crystal & system & theory & outward dipole difference per cell, μ$_{final}$ − μ$_{initial}$, between the surfaces after and before the step, with any gaseous product desorbed [e Å] \\
\hline
Si(100)-2×1 with the dangling bond of every dimer atom saturated by one F & etch step (*Si)2(*SiF)SiF + F2(g) → (*Si)2SiF2 + *SiF2 (F2 breaking the Si-Si dimer bond; biaxially strained by -2%), 1.14 nm² supercell & r2SCAN+rVV10 & -0.02 \\